DFT results

a-InGaZnO4 (low density, 5.24 g/cc), O atom (neighbours Zn at 1.99 Å (which has 4 O), In at 2.14 Å (4 O), In at 2.16 Å (4 O), In at 2.38 Å (6 O); 2.74 Å from the defect) at an O vacancy (charge +1; the missing O was bonded to 2 In and 2 Zn; nearest metals In at 2.2 Å, Zn at 2.4 Å, In at 2.5 Å, Zn at 2.6 Å and Ga at 3.7 Å) by HSE06 on r2SCAN geometries (remark: a learned potential made the glass; this form is never the stable one in HSE06) -> net s spin on the atom (in its PAW sphere) 0.008 electrons, net p spin on the atom (in its PAW sphere) 0.041 electrons